Simulation summary

Zn2HfO4 (Fd-3m) was studied in RS-DDH, where its calculated bandgap equals 4.99 eV.

Within HSE06 hybrid DFT, PbSrC4N4S4 (C2) is found to have a calculated bandgap of 3.83 eV.

Au2AgZn (P4mm) was studied in HISS, where its calculated bandgap equals 0.00 eV.

Within HSE06 hybrid DFT, ordered In0.5Ga0.5Bi (Pmm2) is found to have a calculated bandgap of 0.00 eV.